DFT results

ZnFeS2 (P-4m2, no. 115)
functional: DFT (r2SCAN)
ΔHf: -0.73 eV atom⁻¹

ordered K1.5Na1.5ScIn2O6 (C2/m, no. 12)
functional: a photodiode's simulation (drift-diffusion, with HSE06's gap and AMSET on r2SCAN's bands)
photodiode cut-off frequency: 6.33 GHz
bandwidth-efficiency product: 6.33 GHz
saturation current density J_sat: 509.1 A/cm²
quantum efficiency at a wavelength of 248 nm: 100 %

(210)-oriented Sr3PbO4 surface (I-43m, no. 217)
functional: DFT (r2SCAN)
surface energy γ: 0.74 J/m²

ZnIn22SnO32 (P-42m)
functional: r2SCAN+rVV10
ΔHf: -1.71 eV atom⁻¹

CuGeSiBAs4 (I-4)
functional: hybrid DFT (HSE06)
volume per atom: 19.1 Å³/atom

(20-3)-oriented La4IrO7 surface (C2/m, no. 12)
functional: DFT (r2SCAN)
workfunction: 3.57 eV

LaGaTeO6 (P312)
functional: DFT (r2SCAN)
ΔHf: -2.24 eV atom⁻¹

InSnGeAs (R3m, no. 160), temperature: 300
functional: Boltzmann equation in r2SCAN+rVV10
⟨Γ/ω⟩ (phonon BTE, r2SCAN, 300 K): 0.71 %
relative coherence contribution to the lattice thermal conductivity at 300 K (BTE, r2SCAN): 0.28 %